Computed values

Compound; Symmetry; Theory; Calculated least direct gap [eV]; Calculated band gap with spin-orbit coupling [eV]
Zn(IO3)(OH); Cc; r2SCAN+rVV10; 4.14; 3.83